{"compound": "amorphous In-Ga-Zn oxide (In:Ga:Zn = 4:2:3)", "system": "Zn atom (neighbours O at 1.94, 1.96 and 2.24 Å; H at 1.61 Å; nearest metal Zn at 2.57 Å; 1.61 Å from the defect) at interstitial H (charge -1; as H on metal; nearest metals Zn at 1.6 Å, Zn at 2.0 Å, Ga at 2.5 Å, In at 3.2 Å and In at 3.2 Å)", "method": "LAK ΔSCF on r2SCAN geometries", "remark": "not checked against measurements; a learned potential made the glass; usually not the lowest form at this charge; without the cell's charged background, about 0.2 eV higher per unit of positive charge", "Zn 2p binding energy relative to the average for zinc in the defect-free film [eV]": 0.04}
{"compound": "NaCl-type LuTe", "system": "geometry optimized at the r²SCAN level", "method": "r2SCAN with spin–orbit coupling", "remark": "without dispersion, so weakly bound layers or chains may lie too far apart; the lattice has imaginary phonons at 295 K in one or more functionals", "resistivity–mean free path product, constant-λ approximation [×10⁻¹⁶ Ω m²]": 11.8}
{"compound": "clean copper (111) surface", "system": "H2 adsorbed on a full inhibitor layer of methanethiol (bound by MeSH → CH3S* + ½ H2; 6.1 per nm²), 1.48 nm² surface unit cell, gas-phase pressure of 10 Pa", "method": "transition-state theory on rev-vdW-DF2//r2SCAN+rVV10", "remark": "r2SCAN+rVV10 missed its lab check on layers' densities and losses", "log10 of the equilibrium fractional coverage by the intact molecule at 250 °C, ignoring reactions": -7.9}
{"compound": "β-Ga2O3", "system": "Fe at the Ga position, Ga site, CN = 6 (O), d_avg = 2.00 Å, M = 4 μB (q = +1), 5 μB (q = 0)", "method": "HISS", "remark": "the spin is unsure; the host also self-traps holes; such values missed their lab check", "vertical valence-band-to-defect transition energy, initial charge +1 [eV]": 2.10}
{"compound": "Al-doped rutile TiO2 with 1 Al replacing Ti and 1 interstitial H per 8 formula units", "system": "lowest-energy configuration found, (110) film under +2% biaxial strain, space group P1, ideal rutile axes with a ≤ b", "method": "PBEsol on r2SCAN+rVV10 geometries", "remark": "not checked against measurements", "average a-axis dynamical effective charge of oxygen [e]": -2.71, "mean O BEC along b [e]": -2.74, "site-averaged BEC of O along c [e]": -3.24, "average a-axis dynamical effective charge of hydrogen [e]": 0.66, "mean H BEC along b [e]": 0.59, "site-averaged BEC of H along c [e]": 0.50}
{"compound": "Ca5Cu2Cd", "space_group": "I4/mcm", "system": "r2SCAN structure", "method": "LAK + Boltzmann transport with a constant mean free path", "remark": "the same calculation in r2SCAN missed its lab check; a component's sign depends on the scattering that is assumed", "ordinary R_H at 295 K (H ∥ a, low-field limit, negative if electron-like) [×10⁻¹⁰ m³/C]": -0.734, "low-field ordinary R_H (295 K, H ∥ c) [×10⁻¹⁰ m³/C]": -0.235, "orientationally averaged weak-field ordinary Hall coefficient at 295 K [×10⁻¹⁰ m³/C]": -0.568}
{"compound": "the gas-phase dissociation AsH2(NEtMe)⁻ → AsH2⁻ + NEtMe", "method": "ωB97M-V//ωB97X-D3(BJ)", "remark": "not checked against measurements; the ion is at best metastable", "0 K dissociation energy [eV]": 0.32}
{"compound": "YAG (Al5Y3O12)", "system": "Ru at the Al position, 16a site, CN = 6 (O), d_avg = 1.92 Å", "method": "DD-RSH-CAM", "remark": "the carriers may be the host's own; a charge may not be stable; a further charge may be stable", "most positive thermodynamically stable charge state [e]": 3}
{"compound": "gas-phase reaction HfCp(NMe2)3 + HF → HfF(NMe2)3 + CpH", "method": "PBE0-D3(BJ)", "remark": "not checked against measurements; the barrier from the reactants' complex may be much higher", "one-step barrier height in enthalpy at 298 K with respect to the free reactants [kJ mol⁻¹]": 27.4, "entropy of the transition state relative to the separated reactants at 298 K and 1 bar, single step [J/(mol K)]": -150}
{"compound": "Si3N4 (amorphous)", "system": "reaction Si-N + HF → Si-F + H-N of one molecule with one Si-N bond, lowest among the bonds of this kind examined", "method": "r2SCAN+rVV10", "remark": "this method missed its lab check on reaction energies; a learned potential made the glass; the attacked bond doesn't fully break", "energy change on reaction, starting from the free gas and the gas-free glass (negative when favoured) [eV]": -2.05}
{"compound": "HCOOH on clean Ta(110)", "system": "0.81 intact molecules per nm²", "method": "rev-vdW-DF2", "remark": "the same calculation in r2SCAN+rVV10 missed its lab check", "electronic adsorption energy ΔE_ads, exothermic negative [eV]": -2.15}
{"compound": "amorphous Al2O3 surface with an OH density of 7.2 nm⁻²", "system": "methanesulfonic acid adsorbed, surface cell area 1.11 nm²", "method": "optB88-vdW//r2SCAN+rVV10", "remark": "not checked against measurements; one patch of a glass that a learned potential made; the slab has a lower form", "adsorption energy for molecular (undissociated) adsorption, negative if favorable [eV]": -1.43}
{"compound": "TaH(CH3)3Cl* + H* → Ta(CH3)3Cl* + H2* on Al-terminated Al3Ta(110)", "method": "rev-vdW-DF2", "remark": "the saddle is only one stage's, and another may be higher; DFT didn't follow the whole path", "d_TS(Ta-H), breaking bond [angstrom]": 2.19, "H–H distance at the transition state (forming bond) [angstrom]": 0.79, "rigid-slab imaginary frequency at the first-order saddle point, given as a positive number [1/cm]": 279, "net Bader charge of the adsorbate at the transition state [e]": -1.71, "ΔZPE‡ (forward) [eV]": 0.03}
{"compound": "adsorbed H2Se on alpha-cristobalite SiO2(101), 4.9 single SiOH/nm²", "system": "0.61 intact molecules per nm²", "method": "r2SCAN+rVV10", "slab deformation energy [eV]": 0.07, "deformation energy of the adsorbate [eV]": 0.00, "interaction energy of the deformed adsorbate and surface [eV]": -0.47, "change in nonlocal dispersion energy on adsorption [eV]": -0.13, "ΔZPVE upon adsorption [eV]": 0.05, "highest harmonic vibrational frequency of the adsorbate [1/cm]": 2410}
{"compound": "conversion of adsorbed Ni(C2H5)Cl and adsorbed hydrogen into adsorbed NiCl and adsorbed C2H6 on Al/Ni-terminated NiAl(110)", "method": "optB88-vdW//rev-vdW-DF2", "remark": "this method puts whole depositions too far uphill", "energy of reaction with all species adsorbed separately [eV]": -0.29}
{"compound": "amorphous WO3 surface bearing 4.1 OH groups per square nanometer, a model of the native oxide on W metal", "system": "reaction O-H* + MoO2Cl2 → O-MoOCl2(OH)*, surface cell area 1.46 nm²", "method": "r2SCAN+rVV10", "remark": "this method missed its lab check on barriers; one patch of a glass that a learned potential made", "activation barrier from the adsorbed state [eV]": 0.30, "transition-state energy relative to the separated reactants [eV]": -0.46}
{"compound": "WCl5 on mono-Cl-terminated Si(100)-(2×1), both dimer atoms carrying one Cl each", "system": "0.85 intact molecules per nm²", "method": "rev-vdW-DF2//r2SCAN+rVV10", "remark": "not checked against measurements", "electronic adsorption energy ΔE_ads, exothermic negative [eV]": -0.35}
{"compound": "adsorbate-free Rh(111)", "system": "C atom (in C2H5; bonded to 3 H and C) of reacted ZnEt2 (split into C2H5Zn (on Rh) and C2H5 (on Rh)), surface concentration Γ = 1.01 nm⁻²", "method": "r2SCAN ΔSCF on r2SCAN+rVV10 geometries", "remark": "its lab check passed, but had no case like this; other products may be lower", "BE(C 1s) relative to the Fermi edge with single-line experimental calibration [eV]": 284.13}
{"compound": "SiGe (space group F-43m) doped with 3.7×10²⁰ cm⁻³ Al occupying 1.56% of the Si sublattice", "system": "ordered alloy phase, periodic dopants in the neutral charge state, undoped r2SCAN lattice vectors, spin-orbit effects omitted", "method": "r2SCAN", "remark": "not checked against measurements", "dopant-induced VB edge shift (host-core reference) [eV]": 0.061, "spectral weight retained by the valence band edge [%]": 96, "atom-projected weight of Al at the valence band edge E_V [%]": 1.3, "CBM shift upon doping, with host-core alignment [eV]": 0.026, "band-unfolding weight of the CBM state [%]": 99, "Al contribution to the conduction band minimum [%]": 0.3}
{"compound": "SiO* → O* + Si* on Ru(10-11)", "method": "rev-vdW-DF2", "d_TS(O-Si), breaking bond [angstrom]": 2.10, "rigid-slab imaginary frequency at the first-order saddle point, given as a positive number [1/cm]": 274, "net Bader charge of the adsorbate at the transition state [e]": -0.31, "ΔZPE‡ (forward) [eV]": -0.03}
{"compound": "monoclinic HfO2", "system": "Ca at the Hf position, charge state -2, free-carrier scattering neglected, defect concentration 1 × 10²⁰ cm⁻³, directionally averaged", "method": "PBEsol (partly with r2SCAN force constants) + T-matrix and Boltzmann transport", "remark": "the same calculation in r2SCAN missed its lab check on dopants that give free carriers; the defect's scattering is probably a little low; the host's anharmonic force constants fit less well than usual", "lattice thermal conductivity κ_L at 300 K including only the force-constant perturbation of the defect [W m-1 K-1]": 11.7}
{"compound": "O-deficient site (V_O) with 2 H added, close to the a-Al2O3/a-InGaZnO4 interface", "system": "1.5 angstroms inside the InGaZnO4 (amorphous) from interface 1", "method": "r2SCAN", "remark": "one site in one model; the passivant doesn't stay bonded at the defect; this method missed its lab check", "equilibrium O-H bond length, charge state +4 [angstrom]": 0.964, "harmonic O-H stretch frequency at charge +4 [1/cm]": 3728, "anharmonic O-H stretch wavenumber, charge state +4 [1/cm]": 3535, "harmonic O-D stretching-mode wavenumber in the +4 charge state [1/cm]": 2714, "anharmonic O-D stretch wavenumber at charge state +4 [1/cm]": 2611}
{"compound": "aqueous species Al(H3SiO4)(H2O)5²⁺", "system": "octahedral, singlet, ligand bound by 1 O, protonated at O ×3; ligand, in any protonation state: silicate", "method": "B3LYP-D4/C-PCM with 12 explicit outer waters", "average Al–O(ligand) bond length [angstrom]": 1.800, "mean Al–O(H2O) bond length [angstrom]": 1.944, "number of solute–outer water hydrogen bonds with the solute as donor": 10, "number of H-bonds accepted by the solute from the outer waters": 3}
{"compound": "non-crystalline InGaZnO4 formed by cooling at 270 kelvin per picosecond", "system": "O atom (bonded to 2 In and 1 Ga; 2.53 Å from the defect) at an O vacancy holding two H (charge +2; as one H on metal and a hydroxyl; the missing O was bonded to 2 In, 1 Ga and 1 Zn; nearest metals Ga at 1.7 Å, Zn at 2.2 Å, In at 2.3 Å, In at 2.3 Å and In at 3.7 Å)", "method": "r2SCAN", "remark": "not checked against measurements; a learned potential made the glass; without the cell's charged background, about 0.2 eV higher per unit of positive charge; with the core hole its sign may differ", "initial-state O 1s core-level binding energy shift relative to the O average in the defect-free film [eV]": 0.66, "ΔE_B(O 1s, initial state) with respect to the same site in the defect-free cell [eV]": 0.61}
{"compound": "a-InZnO (In:Zn = 1:5)", "system": "Zn atom (bonded to 4 O; 3.35 Å from the defect) at an O vacancy (charge 0; the missing O was bonded to 1 In and 3 Zn; nearest metals Zn at 1.6 Å, Zn at 1.7 Å, In at 2.2 Å, Zn at 2.6 Å and Zn at 3.1 Å)", "method": "HSE06 on r2SCAN geometries", "remark": "such values missed their lab check; a learned potential made the glass", "⁶⁷Zn quadrupole coupling C_Q (eQV_zz/h) [MHz]": 24.6}
{"compound": "Ta2N", "space_group": "P-31m", "system": "H trapped at a vacancy of Ta, H next to 3 Ta and 1 N, including the vacancy's formation, H taken from H2 gas, removed Ta referred to the pure element", "method": "PBEsol on rescaled r2SCAN geometries", "remark": "not checked against measurements", "solution energy without ZPE correction [eV]": 2.18, "solution energy E_sol with r²SCAN ZPE [eV]": 2.26}
{"compound": "amorphous In-Ga oxide (In:Ga = 1:1)", "system": "O atom (bonded to 2 In and 1 Ga at 1.84 to 2.20 Å) (the higher in coupling of 2 such), defect-free, quenched sample 2", "method": "r2SCAN", "remark": "such values missed their lab check; a learned potential made the glass", "¹⁷O quadrupole coupling constant (C_Q) [MHz]": 6.47, "asymmetry parameter η of the electric field gradient tensor": 0.35}
{"compound": "hydroxylated monoclinic ZrO2(-111), with 4.5 bridging OH per nm²", "system": "reaction O-H* + Ru(tmm)(CO)3 → O-Ru(CO)3(tmm·H)* (Ru(tmm)(CO)3 = tricarbonyl(trimethylenemethane)ruthenium) at a full inhibitor layer of trimethoxy(propyl)silane (bound by Si(nPr)(OMe)3 + H* → SiC5H13O2* + CH4O; 2.3 per nm²), 1.33 nm² cell", "method": "HSE06-D3(BJ)//r2SCAN+rVV10", "remark": "not checked against measurements; from a constrained structure, not a true saddle", "transition-state energy relative to the separated reactants [eV]": 3.22, "activation barrier from the adsorbed state [eV]": 3.81, "inhibitor-induced shift in transition-state energy (inhibited minus uninhibited surface, each at its best site) [eV]": 3.04}
{"compound": "ion-pair production in the gas phase (e + ZrHCl → ZrCl⁺ + H⁻ + e)", "method": "B2GP-PLYP-D3(BJ)//ωB97X-D3(BJ)", "remark": "not checked against measurements", "thermochemical onset at 0 K [eV]": 9.03}
{"compound": "single O atom inserted into amorphous W36Si14N50", "system": "in one cell, at the highest saddle of the easiest endless path, with nearby atoms W 2.01, W 2.03, W 2.06, Si 2.11, N 2.23 Å away, without zero-point energy", "method": "RPBE on rescaled r2SCAN geometries", "remark": "not checked against measurements; for H in metallic glasses such barriers are mostly above the measured ones; a learned potential made the glass", "permeability activation energy E_Φ per atom referenced to ³O2(g) [eV]": -0.21, "energy barrier to diffusion E_diff [eV]": 3.39}
{"compound": "reactant complex of the gas-phase reaction Si(CH3)3(NHSi(CH3)3) + Si(OH)(NH2)3 → Si(CH3)3(OSi(NH2)3) + Si(CH3)3(NH2)", "system": "singlet; second reactant: a molecular model of a silanol on nitride; surface modeled: silicon nitride", "method": "ωB97X-D3(BJ)", "d(Si–N) for the bond broken by the reaction [angstrom]": 1.74, "Mayer bond order of the reaction's scissile Si–N bond": 1.01, "d(H–O) for the bond broken by the reaction [angstrom]": 0.98, "Mayer bond order of the reaction's scissile H–O bond": 0.88, "Si–O separation for the bond created by the reaction [angstrom]": 3.63, "Mayer bond order (MBO) of the Si–O bond created during the reaction": 0.03}
{"compound": "elementary step SiCl3CH3* + * → CH3* + SiCl3* on Si-terminated NbSi2(10-12)", "method": "harmonic transition-state theory on RPBE//rev-vdW-DF2", "remark": "a lower path, on which other bonds change too, may exist; only an estimate, as no saddle converged", "log10 of the reverse reaction rate per site in s⁻¹ at unit coverages and 300 °C": -5.3, "log10 of the reactive uptake coefficient per gas-surface collision at T = 300 °C": -24.3}